DFT results

Calculations on Cu on Ti's site in rutile TiO2 (P42/mnm) (charge -3, atom: Ti with 6 O at 1.84 to 2.05 Å, 3.5 Å from the defect) with r2SCAN ΔSCF (remark: such values missed their lab check, which had only other elements) yield a Ti 2p BE shift due to initial-state effects, relative to the perfect lattice of -0.35 eV.